Simulation summary

PBEsol predicts that the (10-10) facet of Cu2AgPd3 (P-3m1) (slab thickness = 7.1 Å) has a surface energy of 1.8 J/m². r2SCAN gives the (001) surface of AgAl (Pmmn) (18.9 Å film) (remark: doubtful) a density of states within about 0.2 eV of the Fermi level of 0.341 states/eV per atom. MACE-MPA-0 (machine-learned potential) predicts that the neutral carbon interstitial (C_i) in Al2Pd3Y (P63/mmc) (36-site supercell, all Δμ = 0 relative to the elemental phases) has a defect formation energy of 1.4 eV. LDA predicts that MnFePd3Ni3 (P4mm) has a theoretical band gap of 0.0 eV. r2SCAN predicts that AlIrSc2 (P4/mmm) has a lattice constant a of 3.321 Å and a lattice constant c of 6.503 Å. r2SCAN gives the (11-20) facet of Sn2CdMgK4 (P-6m2) (slab thickness = 13.0 Å) a surface energy of 0.4 J/m². SG4 gives SrCaNb2O6 (I-42m) a density of states within about 0.4 eV of the Fermi level of 0.287 states/eV per atom. PBEsol predicts that the (111) facet of In2Mg6N (Fm-3m) (slab thickness = 20.4 Å) has a density of states within about 0.2 eV of the Fermi level of 0.413 states/eV per atom. r²SCAN+D3(BJ)-ATM gives the (001) surface of SiO2 (P21/c) (12.3 Å film) an ionization potential of 8.6 eV. In experiments on SiO2 (amorphous), the ionisation energy is 9.4 eV. PET-OMAD-S (machine-learned potential) predicts that Ga3RhSc4 (P4/mmm) has a lowest optical phonon at the zone centre (negative if imaginary) of 80.14 cm⁻¹. PBEsol+SOC predicts that hcp Er has a net moment of 2.2 μB per atom. In experiments on it, the saturation moment per atom is 9.1 μB (0 K). HSE06 gives Rh7Ta (Fm-3m) a density of states within about 0.4 eV of the Fermi level of 0.736 states/eV per atom. PBEsol predicts that the (111) surface of MgPt3 (Pm-3m) (6.8 Å film) has a surface energy of 1.8 J/m². r2SCAN predicts that HfO2 (Pbcn) has a density of 9.626 g/cm³, a mean distance to the nearest neighbour of 2.030 Å, a lattice constant a of 4.877 Å, a lattice constant b of 5.720 Å, a lattice constant c of 5.207 Å and a mean distance from Hf to its 6 nearest neighbours of 2.085 Å. Measurements on HfO2 (phase not stated) find a density of 10.1 g/cm³. HSE06 gives a neutral Fe vacancy in Mg2Fe3P (R-3m) (24-atom cell) (remark: not the ground state; doubtful: the cells may be in different spin or electronic states, so their differences needn't come from the stated change) a density of states within about 0.4 eV of the Fermi level of 0.337 states/eV per atom, a spin polarisation near the Fermi level of -19.05 % and a net spin moment of the cell of 27.78 μB. PBEsol gives a (010) film of Zr5CaN6 (~15 Å thick ({110} of the parent cubic lattice)) a density of states within about 0.2 eV of the Fermi level of 0.318 states/eV per atom. r2SCAN gives the (110) facet of chalcopyrite SnMgSb2 (slab thickness = 6.9 Å) a surface energy of 0.5 J/m². r²SCAN+rVV10 gives a neutral Te vacancy in Hg2TeBr3 (P21/c) (24-atom cell, from the pure elements) (remark: doubtful: it includes the strain energy of another functional's geometry) a defect formation energy of 1.4 eV. SevenNet-0 (machine-learned potential) gives Cd4Mn3Sc2 (Fmmm) (remark: doubtful: it relaxed to a cell whose proportions differ from the given one's by over 8%) a volume of 18 Å³ per atom. N12 gives the (100) facet of AlGa3Ba (I4mm) (slab thickness = 9.1 Å) (remark: doubtful: it includes the strain energy of another functional's geometry) a surface energy of 0.8 J/m². PBEsol gives an arsenic-for-silicon substitution (AsSi) in PdSc6Si2 (P31m) (on 1 of 6 sublattice sites) (remark: doubtful: the cells may differ in a second way, such as a distortion that only some of them made, so their differences needn't come from the stated change) a substitution energy of -1.2 eV. rMS-RPBEl predicts that TlPd3H (Pm-3m) (remark: doubtful: the average over energy may be far from the value at the Fermi level itself, and can even change the other way) has a density of states within about 0.4 eV of the Fermi level of 0.176 states/eV per atom. PBEsol gives CdZnSn2Sr2Sb4 (Cm) a volume of 29 Å³ per atom. vdW-DF3-opt1 predicts that a sulfur-for-selenium substitution (SSe) (3-fold site) in CuPt4Se8 (R-3m) (on 1 of 16 sublattice sites) (remark: doubtful: it includes the strain energy of another functional's geometry) has a substitution energy of -0.1 eV.